Q: What does LAK on r2SCAN geometries give for an O atom (bonded to 3 Ga; 2.70 Å from the defect) at an O vacancy holding two H (charge 0; as two H on metals; the missing O was bonded to 1 In and 2 Ga; nearest metals Ga at 2.1 Å, Ga at 2.4 Å, In at 2.5 Å, Ga at 2.9 Å and Ga at 3.3 Å) in a-In–Ga–Zn–O with cation ratio In:Ga:Zn = 1:4:1 (remark: such values missed their lab check; a learned potential made the glass)?
A: The quadrupole coupling C_Q of ¹⁷O is 5.30 MHz.

Task: estimate the LAK on r2SCAN geometries result for an O atom (bonded to 2 In and 1 Ga; to 1 In, 1 Ga and 1 Zn without the defect; 3.41 Å from the defect) at an O vacancy holding one H (charge -1; as H on metal; the missing O was bonded to 1 In, 1 Ga and 1 Zn; nearest metals Zn at 1.6 Å, Ga at 2.0 Å, In at 2.5 Å, Ga at 3.2 Å and Zn at 3.7 Å) in amorphous InGaZnO4 of low density (4.75 g/cm³) (remark: such values missed their lab check; a learned potential made the glass; metals trap two of the electrons, and in HSE06 such forms are almost never as stable as charge +1).
Answer: quadrupole coupling C_Q of ¹⁷O 4.64 MHz

Q: What does r²SCAN give for an O atom (bonded to 3 In and 1 Zn; 2.66 Å from the defect) at an O vacancy holding two H (charge +2; as one H on metal and a hydroxyl; the missing O was bonded to 3 In; nearest metals In at 2.1 Å, In at 2.1 Å, In at 2.3 Å, In at 3.4 Å and In at 3.6 Å) in amorphous In-Zn oxide (In:Zn = 5:1) (remark: such values missed their lab check; a learned potential made the glass; includes a lasting rearrangement of the glass)?
A: The quadrupole coupling C_Q of ¹⁷O is 1.78 MHz and the field-gradient asymmetry η is 0.67.

Q: What does LAK on r2SCAN geometries give for an O atom (bonded to 2 Ga and 1 Zn; 2.87 Å from the defect) at an O vacancy holding one H (charge +1; as H on metal; the missing O was bonded to 1 Ga and 3 Zn; nearest metals Zn at 1.7 Å, Zn at 1.9 Å, Zn at 2.1 Å, Ga at 2.7 Å and In at 3.5 Å) in a-In–Ga–Zn–O with cation ratio In:Ga:Zn = 1:2:1 (remark: such values missed their lab check; a learned potential made the glass)?
A: The quadrupole coupling C_Q of ¹⁷O is 4.90 MHz.

Q: What does r²SCAN give for an O atom (bonded to 2 In and 1 Zn; 3.53 Å from the defect) at an O vacancy (charge 0; the missing O was bonded to 2 In and 2 Zn; nearest metals In at 1.6 Å, Zn at 1.8 Å, Zn at 2.1 Å, In at 2.3 Å and Ga at 3.7 Å) in a-In–Ga–Zn–O with cation ratio In:Ga:Zn = 5:1:6 (remark: such values missed their lab check; a learned potential made the glass)?
A: The quadrupole coupling C_Q of ¹⁷O is 4.71 MHz and the field-gradient asymmetry η is 0.55.

Q: What does LAK on r2SCAN geometries give for an O atom (bonded to 1 Ga and 2 Zn; 2.87 Å from the defect) at an O vacancy holding one H (charge -1; as H on metal; the missing O was bonded to 1 Ga and 3 Zn; nearest metals Zn at 1.4 Å, Zn at 1.9 Å, Zn at 2.0 Å, Ga at 2.3 Å and Zn at 3.3 Å) in amorphous gallium zinc oxide with an atomic Ga:Zn ratio of 1:5 (remark: such values missed their lab check; a learned potential made the glass; it may ionize in a larger cell; metals trap two of the electrons, and in HSE06 such forms are almost never as stable as charge +1; the sign means little, as η is near 1)?
A: The quadrupole coupling C_Q of ¹⁷O is 4.13 MHz.

Q: What does LAK on r2SCAN geometries give for an O atom (neighbours In at 2.09 Å (which has 5 O), In at 2.10 Å (6 O), In at 2.10 Å (3 O); 3.03 Å from the defect) at interstitial H (charge -1; as H on metal; nearest metals In at 1.7 Å, In at 3.1 Å, In at 3.2 Å, Ga at 3.4 Å and Ga at 3.5 Å) in amorphous In-Ga-Zn oxide (In:Ga:Zn = 2:2:1) (remark: such values missed their lab check; a learned potential made the glass; usually not the lowest form at this charge; includes a lasting rearrangement of the glass)?
A: The quadrupole coupling C_Q of ¹⁷O is 3.98 MHz and the field-gradient asymmetry η is 0.72.

Task: estimate the r²SCAN result for an O atom (bonded to 1 In and 2 Ga; 2.77 Å from the defect) at an O vacancy holding one H (charge -1; as H on metal; the missing O was bonded to 2 In and 1 Ga; nearest metals Ga at 1.8 Å, In at 2.2 Å, In at 2.2 Å, Ga at 3.4 Å and In at 3.5 Å) in a-In–Ga–Zn–O with cation ratio In:Ga:Zn = 2:3:1 (remark: such values missed their lab check; a learned potential made the glass; it may ionize in a larger cell; metals trap two of the electrons, and in HSE06 such forms are almost never as stable as charge +1; includes a lasting rearrangement of the glass).
Answer: quadrupole coupling C_Q of ¹⁷O 4.99 MHz and field-gradient asymmetry η 0.86

Task: estimate the LAK on r2SCAN geometries result for an O atom (bonded to 2 In and 1 Zn at 1.98 to 2.16 Å) in amorphous indium zinc oxide with an atomic In:Zn ratio of 1:1 (pristine structure from quench run 2) (remark: such values missed their lab check; a learned potential made the glass).
Answer: quadrupole coupling C_Q of ¹⁷O 3.55 MHz

Q: What does HSE06 on r2SCAN geometries give for an O atom (bonded to 3 In and 1 Ga at 1.86 to 2.32 Å) in amorphous indium gallium oxide with an atomic In:Ga ratio of 1:1 (pristine structure from quench run 1) (remark: such values missed their lab check; a learned potential made the glass)?
A: The quadrupole coupling C_Q of ¹⁷O is -2.83 MHz.

Task: estimate the LAK on r2SCAN geometries result for an O atom (bonded to 2 In and 2 Zn; 3.10 Å from the defect) at interstitial H (charge -1; as H on metal; nearest metals In at 1.7 Å, In at 2.1 Å, Zn at 2.9 Å, Ga at 3.0 Å and In at 3.1 Å) in amorphous In-Ga-Zn oxide (In:Ga:Zn = 4:2:3) (remark: such values missed their lab check; a learned potential made the glass; usually not the lowest form at this charge).
Answer: quadrupole coupling C_Q of ¹⁷O 2.32 MHz

Task: estimate the LAK on r2SCAN geometries result for an O atom (bonded to 1 In and 3 Zn; 3.07 Å from the defect) at an O vacancy (charge 0; the missing O was bonded to 2 In and 2 Zn; nearest metals Zn at 1.6 Å, In at 2.0 Å, Zn at 2.2 Å, In at 2.6 Å and Zn at 2.7 Å) in amorphous indium zinc oxide with an atomic In:Zn ratio of 1:3 (remark: such values missed their lab check; a learned potential made the glass; it may ionize in a larger cell).
Answer: quadrupole coupling C_Q of ¹⁷O 0.98 MHz

Task: estimate the r²SCAN result for an O atom (bonded to 3 In and 1 Ga at 2.11 to 2.19 Å) in amorphous In-Ga-Zn oxide (In:Ga:Zn = 4:1:1) (defect-free, quenched sample 3) (remark: such values missed their lab check; a learned potential made the glass).
Answer: quadrupole coupling C_Q of ¹⁷O -2.35 MHz and field-gradient asymmetry η 0.89

Task: estimate the HSE06 on r2SCAN geometries result for an O atom (bonded to 2 Ga and 1 Zn; 3.09 Å from the defect) at an O vacancy holding one H (charge +1; as H on metal; the missing O was bonded to 3 Ga; nearest metals Ga at 1.7 Å, Ga at 1.9 Å, Ga at 2.0 Å, Zn at 3.5 Å and Zn at 3.5 Å) in a-In–Ga–Zn–O with cation ratio In:Ga:Zn = 1:3:2 (remark: such values missed their lab check; a learned potential made the glass).
Answer: quadrupole coupling C_Q of ¹⁷O 6.71 MHz

Task: estimate the HSE06 on r2SCAN geometries result for an O atom (bonded to 4 In; 3.45 Å from the defect) at an O vacancy (charge +2; the missing O was bonded to 4 In; nearest metals In at 2.1 Å, In at 2.3 Å, In at 2.7 Å, In at 2.9 Å and In at 3.2 Å) in a-In–Ga–Zn–O with cation ratio In:Ga:Zn = 10:1:1 (remark: such values missed their lab check; a learned potential made the glass).
Answer: quadrupole coupling C_Q of ¹⁷O -2.64 MHz

Q: What does LAK on r2SCAN geometries give for an O atom (bonded to 3 Ga; 1.75 Å from the defect) at interstitial H (charge +1; as a hydroxyl; nearest metals In at 2.4 Å, In at 2.6 Å, Ga at 2.6 Å, Ga at 2.6 Å and Zn at 2.7 Å) in a-In–Ga–Zn–O with cation ratio In:Ga:Zn = 3:2:1 (remark: such values missed their lab check; a learned potential made the glass)?
A: The quadrupole coupling C_Q of ¹⁷O is 4.53 MHz.